First-principles data

We ran r2SCAN on a regular Al-O bond near the interface of Al2O3 on Ga-terminated GaAs(001) (1.2 Å into the amorphous Al2O3 from interface 1, the upper cation-terminated (001) face of GaAs against Al2O3, total charge 0, reaction: Al-O + HF → Al-F + H-O) (remark: one path at one site in one model; the bonds that change differ from those named; may include a change elsewhere in the stack; not checked against measurements) and found that its energy of the transition state relative to the neutral site alone and HF in the gas is 0.63 eV and its energy of the final state relative to the neutral site alone and HF in the gas is -0.95 eV.

We ran RPBE + defect scattering theory on Mn on the Al site (Mn_Al) in RuAl (space group Pm-3m) (remark: not checked against measurements) and found that its residual resistivity in the dilute limit is 4.89 μΩ cm per at.%.

When interstitial H near the interface of SiO2 on Si(111) (5.3 Å into the amorphous SiO2 from interface 2, bonded to 1 O at charge +1, bonded to 1 Si at charge -1) is calculated with HSE06 (remark: one site in one model), the net spin moment (charge state +1) is 0.00 μB, the length of the H atom's shortest bond, to O (charge state +1) is 0.977 Å and the intrinsic atomic orbital (IAO) charge of the H atom (charge state +1) is 0.46 e.

We ran HSE06 on r2SCAN+rVV10 geometries on AlN with dual cation substitution by Ca (8.33%) and Si (8.33%) in the layered-hexagonal (h-BN-type) phase, layers held planar (zero stress, one Al40Ca4Si4N48 special quasirandom structure (SQS)) (remark: not checked against measurements) and found that its highest filled level relative to the wurtzite phase's (aligned at the anions) is 0.45 eV and its lowest empty level relative to the wurtzite phase's (aligned at the anions) is 0.26 eV.

We ran PBEsol on adsorbed atomic S on the (100) surface of Cu (space group Fm-3m) (unreconstructed, with the step along [011], on the vicinal (9 -1 1) surface with terraces 11.4 Å wide, one S per 7.6 Å of step, with S at the step, bonded to 2 Cu of the step's edge and 1 Cu of the step's foot) and found that its height above the unrelaxed step edge is 0.44 Å, its offset from the unrelaxed step edge towards the lower terrace is 1.67 Å and its shortest S-Cu distance is 2.20 Å.

We ran HSE06 on r2SCAN geometries on a Zn atom (neighbours O at 1.92, 1.93 and 2.03 Å; nearest metal Zn at 2.59 Å; 1.8 Å from the defect) with the most spin in its sphere at an O vacancy (charge +1; the missing O was bonded to 2 In and 2 Zn; nearest metals Zn at 1.8 Å, Zn at 2.3 Å, In at 2.4 Å, In at 2.6 Å and Zn at 2.8 Å) in non-crystalline In-Zn oxide of metal composition In:Zn = 1:3 (remark: not checked against measurements; a learned potential made the glass; it may ionize in a larger cell; the isotropic part lacks core polarization; this form is never the stable one in HSE06) and found that its isotropic ⁶⁷Zn hyperfine coupling is 353 MHz, its principal ⁶⁷Zn hyperfine value (smallest in size) is 343 MHz, its principal ⁶⁷Zn hyperfine value (middle in size) is 344 MHz and its principal ⁶⁷Zn hyperfine value (largest in size) is 373 MHz.

We ran HSE06 on a defect pair of Ga on the Si site and the H interstitial (Ga_Si–H_i) in alpha-quartz SiO2 (M_tot = 1 μ_B at q = -1, M_tot = 0 μ_B at q = -2, metastable state at q = -1) (remark: one charge is never the lowest (negative U); the pair isn't bound at some charges; such values missed their lab check) and found that its relaxation energy (charge -1, from the geometry of charge -2) is 2.43 eV and its relaxation energy (charge -2, from the geometry of charge -1) is 2.55 eV.

When Ni (space group Fm-3m) (in tension along [110], other stresses relaxed) is calculated with RPBE (remark: the same calculation in PBEsol missed its lab check), the ideal tensile strength (first peak of the true stress) is 9.27 GPa.

When a C atom (bonded to 3 C and Zr; one of 2 alike) of gaseous methoxo(methyl)bis(methylcyclopentadienyl)zirconium (Zr(MeCp)2Me(OMe)) (gas phase, single molecule) is calculated with r2SCAN+rVV10, the shortest bond length C-C is 1.41 Å, the longest bond length C-C is 1.49 Å and the bond length C-Zr is 2.58 Å.

When interstitial O in wurtzite CdSe (space group P63mc) is calculated with DD-RSH-CAM (remark: a lower state may be missing; spin-orbit coupling matters here, and is left out; this method missed its lab check), the transition level above valence band (+1/0) is 0.53 eV and the transition level below conduction band (+1/0) is 1.57 eV.

When perovskite SrTiO3 with 1 La for Sr and 1 Al for Ti in 4 formula units (lowest arrangement found, (110) film clamped to the lattice of SrRuO3, space group P1, pseudocubic axes a ≤ b) is calculated with LDA (remark: not checked against measurements; functionals disagree on how polar it is; for one orientation of the dopants; omits the quantum motion that keeps real SrTiO3 non-polar; includes local shifts around the defects), the mean polar displacement of Ti along a is 0.001 Å, the mean polar displacement of Ti along b is 0.010 Å and the mean polar displacement of Ti along c is 0.005 Å.

When CCCC* → CCC* + C* on Si-terminated NiSi2(111) is calculated with harmonic transition-state theory on r2SCAN+rVV10//rev-vdW-DF2 (remark: the same calculation in rev-vdW-DF2 missed its lab check on barriers; the surface itself rearranges; a much lower path may exist), the log10 of the forward rate constant in s⁻¹ (200 °C) is -11.9, the log10 of the forward rate constant in s⁻¹ (300 °C) is -7.4 and the log10 of the forward rate constant in s⁻¹ (400 °C) is -4.3.

We ran scalar-relativistic Hartree-Fock on an isolated pair of neutral As and Rb atoms (lowest electronic state found, relative to the separate atoms) (remark: not checked against measurements) and found that its interaction energy (0.7 Å apart) is 616.9 eV, its interaction energy (0.8 Å apart) is 372.0 eV, its interaction energy (0.9 Å apart) is 238.6 eV, its interaction energy (1 Å apart) is 159.3 eV, its interaction energy (1.1 Å apart) is 108.4 eV and its interaction energy (1.2 Å apart) is 74.28 eV.

We ran r2SCAN on the Σ7 (21-30)[0001] symmetric tilt grain boundary in hcp Zr (remark: not checked against measurements; r2SCAN puts another bulk phase lower; a lower structure may exist; may depend on the cell's size) and found that its work of separation to the crystal's plain, relaxed faces is 3.12 J/m².

When the decomposition of surface-bound NH3 to surface-bound NH2 and H on Mo(110) with 1.7 coadsorbed (CH3)3CN per nm² (surface cell area 1.75 nm²) is calculated with harmonic transition-state theory on r2SCAN+rVV10//rev-vdW-DF2 (remark: the same calculation in rev-vdW-DF2 missed its lab check on clean surfaces' barriers), the log10 of the forward rate constant in s⁻¹ (200 °C) is 6.6, the log10 of the forward rate constant in s⁻¹ (300 °C) is 7.6, the log10 of the forward rate constant in s⁻¹ (400 °C) is 8.2 and the log10 of the backward rate constant in s⁻¹ (300 °C, per site at unit coverages) is -2.1.

We ran optB88-vdW//rev-vdW-DF2 on the bond scission of adsorbed CH3OH that gives CH3O* and H* on tungsten (110) (remark: the same calculation in rev-vdW-DF2 missed its lab check) and found that its activation barrier from the adsorbed reactant is 0.37 eV and its energy of the transition state relative to the gas-phase reactant is -0.56 eV.